First-principles data

Calculations on the reaction O-H* + HfCl4 → O-HfCl3* + HCl at a full inhibitor layer of acetylacetone (enol) (bound by Hacac + OH* → C5H7O2* + H2O; 3.0 per nm²) on hydroxylated monoclinic ZrO2(-111), with 4.5 bridging OH per nm² (1.33 nm² cell, gas at 10 Pa) with transition-state theory on optB88-vdW//r2SCAN+rVV10 (remark: not checked against measurements; from a constrained structure, not a true saddle; with estimated vibrations) yield an Arrhenius activation energy at 250 °C, relative to the adsorbed state of 0.75 eV, a log10(k/s⁻¹) from the adsorbed state at 250 °C of 5.1 and a log10 of the reaction probability at 250 °C of -7.7.
With optB86b-vdW, we obtain for 2L MoS2 (R-type, AbA BcB → AbA CaC sliding) (strain: +1% biaxial, stacking order: bottom → top, anions: uppercase) (remark: not checked against measurements) an in-plane lattice constant held at that of the equally strained single layer of 3.193 Å, a change in electrostatic potential difference across the slab (vacuum above minus vacuum below) of 125.5 mV, a reversible 2D polarisation P⊥ (half the absolute change in perpendicular dipole moment per unit area) of 0.555 pC/m, a 2D elastic stiffness constant C11 of the monolayer of 128.9 N/m and a 2D elastic stiffness constant C12 of the monolayer of 30.7 N/m.